Simulation summary

formula  symmetry  functional  heat of formation [eV per atom]
TiTc3  I4/mmm  r2SCAN  -0.26
LuMgCuAs$_{2}$  P3m1, #156  HSE06  -0.93
TlSiP  P-3m1  optB86b-vdW  -0.07
RhAsSe  P2$_{1}$3, #198  r2SCAN+rVV10  -0.68
NbAsS  Immm  r2SCAN  -0.81
Cs$_{2}$KSc$_{3}$Zr$_{2}$S$_{10}$  Cm, #8  r2SCAN+rVV10  -2.00
Ba$_{2}$LaP$_{2}$  P-3m1, #164  optB86b-vdW  -1.16
sulvanite-type copper tantalum selenide  -  HSE06  -0.67
ordered CsBr$_{1.5}$Cl$_{1.5}$  R3m, #160  r2SCAN+rVV10  -1.27
calcium hydride bromide (CaHBr)  P4/nmm, #129  HSE06+D3  -1.54
silver orthoborate-II  -  r2SCAN  -1.02
Li3SrAlTe4  P-43m  r2SCAN  -1.10
ScNb$_{3}$S$_{8}$  P-3m1, #164  r2SCAN  -1.32
BiNbS2  P63/mmc  r2SCAN  -0.95
Sc2RuPt  Fm-3m  r2SCAN  -1.02
CsNa$_{2}$HSe$_{2}$  I4mm, #107  r2SCAN  -1.03